Cu_i near the a-HfO2/a-In3GaZn2O8 interface, defect bonded to 4 O and 1 Zn at q = +3 and to 2 O and 1 Zn at q = +1, located in amorphous In3GaZn2O8 0.5 Å from interface 2 | HISS (remark: one site in one model; the glass itself may hold the carrier; includes a wider rearrangement of the stack; not converged with the cell's size) | transition level above valence band of amorphous In3GaZn2O8 (+3/+2): 0.65 eV